Simulation summary

[r2SCAN+rVV10] P21/m Zn3Mo2O9(001) on top of Cmcm Gd3NbO7(010): work per unit area to separate the interface into two free surfaces = 1.67 J m⁻², shortest interatomic distance across the interface = 1.92 angstrom, interface dipole Δ = 0.98 eV
[r2SCAN+rVV10] Pbcn Mo2C(010) on top of P63/mmc V2AlC(0001): work per unit area to separate the interface into two free surfaces = 5.31 J m⁻², shortest interatomic distance across the interface = 2.04 angstrom, contact potential difference = -0.52 eV
[r2SCAN+rVV10] P4/nmm BaZrN2(001) on I4/mmm Bi2O2Te(103): work per unit area to separate the interface into two free surfaces = 0.96 J m⁻², shortest interatomic distance across the interface = 2.22 angstrom, interface dipole Δ = -2.04 eV
[r2SCAN+rVV10] Fddd TiGe2(010) on R-3m Bi4Se3(0001): work per unit area to separate the interface into two free surfaces = 0.61 J m⁻², shortest interatomic distance across the interface = 2.87 angstrom, contact potential difference = 0.23 eV
[r2SCAN+rVV10] I4/mcm Pt3Ge(101) on top of P42/mnm SnO2(101) (remark: this method failed a lab check: work of separation): work per unit area to separate the interface into two free surfaces = 2.04 J m⁻²
[r2SCAN+rVV10] Cr(110)/B-type pentoxide-type Nb2O5(111) interface (remark: this method failed a lab check: a work of adhesion's change between two substrates): reversible work per unit area to separate the interface into two free surfaces = 2.05 J m⁻², interfacial work of adhesion (bounded above by 2γ of the metal) = 2.05 J m⁻², contact angle = 110 deg
[r2SCAN+rVV10] Pmmn TaNi3(001) on top of Pm-3m Mg3NF3(100) (remark: this method failed a lab check: work of separation): work per unit area to separate the interface into two free surfaces = 1.53 J m⁻²
[r2SCAN+rVV10] Fm-3m ThP(100) on top of P63mc CdS(10-10) (remark: this method failed a lab check: work of separation): work per unit area to separate the interface into two free surfaces = 0.92 J m⁻²